At the r2SCAN level, CsLiMnTe2 in I-4m2 (remark: not the ground state) shows a hole conductivity effective mass (directional harmonic mean) of 0.739 m_e and a maximum local spin moment of 4.554 μB.

According to PBEsol+D3(BJ), CuAl3Ga2O8 in Imm2 (remark: doubtful: the gap is so narrow that the bands may be inverted) has a hole conductivity effective mass (directional harmonic mean) of 4.155 m_e.

According to LDA, In2Al3P4Sb in R3m has a hole conductivity effective mass (directional harmonic mean) of 0.263 m_e.

At the AM05 level, yttrium(III) selenide in R-3c shows a hole conductivity effective mass (directional harmonic mean) of 0.423 m_e.

According to PBEsol, Mg3ZnO2S2 in Pmm2 (remark: doubtful) has a hole conductivity effective mass (directional harmonic mean) of 0.535 m_e.

At the PBEsol level, Mg4STe2Se in Pm (remark: doubtful) shows a hole conductivity effective mass (directional harmonic mean) of 0.425 m_e.

At the HSE06 level, AgMn2GaSe4 in I-42m (remark: not the ground state) shows a hole conductivity effective mass (directional harmonic mean) of 0.318 m_e and a maximum local spin moment of 4.578 μB.

At the r2SCAN+D4 level, MgCdZn2S4 in P-42m shows a hole conductivity effective mass (directional harmonic mean) of 0.479 m_e.

According to PBEsol+D3, CsSnCl2Br in Cm has a hole conductivity effective mass (directional harmonic mean) of 0.120 m_e, a G_VRH of 8.40 GPa, a polycrystalline Young's modulus (Hill) of 23.15 GPa, a Poisson's ratio (Hill) of 0.378 and a longitudinal wave speed c_L in a polycrystal of 3.306 km/s.

At the AK13 level, BaCaPI in R3m (remark: doubtful) shows a hole conductivity effective mass (directional harmonic mean) of 1.959 m_e.

At the r2SCAN+D3(BJ) level, Cd6TiO8 in Fm-3m shows a hole conductivity effective mass (directional harmonic mean) of 0.860 m_e.

At the r2SCAN level, AlIn3SnO8 in Cm (remark: doubtful) shows a hole conductivity effective mass (directional harmonic mean) of 2.161 m_e.